{"formula": "amorphous phase of InGaZnO4 (3 K/ps quench)", "case": "Zn atom (bonded to 5 O; to 4 O without the defect; 2.61 Å from the defect) at interstitial H (charge -1; as a hydroxyl; nearest metals Ga at 2.4 Å, Zn at 2.5 Å, Zn at 2.6 Å, In at 2.7 Å and In at 2.8 Å)", "xc": "HSE06 on r2SCAN geometries", "remark": "such values missed their lab check; a learned potential made the glass; metals trap two of the electrons, and in HSE06 such forms are almost never as stable as charge +1; includes a lasting rearrangement of the glass", "quadrupole coupling C_Q of ⁶⁷Zn [MHz]": 23.4}
{"formula": "OH-terminated amorphous SiO2 (4.1 OH nm⁻²)", "case": "Mo(C6H6)2 adsorbed on a full inhibitor layer of bis(dimethylamino)dimethylsilane (bound by SiMe2(NMe2)2 + H* → SiC4H12N* + C2H7N; 2.1 per nm²), 1.45 nm² supercell", "xc": "HSE06-D3(BJ)//r2SCAN+rVV10", "remark": "not checked against measurements; a structure isn't fully relaxed; one patch of a glass that a learned potential made; the slab has a lower form", "molecular adsorption energy (negative if bound) [eV]": -0.79}
{"formula": "the reaction SiH3Br* → SiH3* + Br* on Si-terminated tetragonal MoSi2(112)", "xc": "rev-vdW-DF2", "Si-Br distance in the transition state (breaking bond) [Å]": 2.43, "magnitude of the transition state's imaginary frequency (rigid slab) [cm-1]": 139, "net Bader charge on the adsorbate in the transition state [e]": -0.10, "zero-point correction to the forward barrier [eV]": -0.03}
{"formula": "gas-phase reaction W(OMe)6 + H2O → W(OH)(OMe)5 + MeOH", "xc": "PBE0-D3(BJ)", "remark": "not checked against measurements; the barrier from the reactants' complex may be much higher", "activation enthalpy at 298 K (one step, from separated reactants) [kJ/mol]": 57.0, "activation entropy at 298 K and 1 bar (one step, from separated reactants) [J/(mol K)]": -189}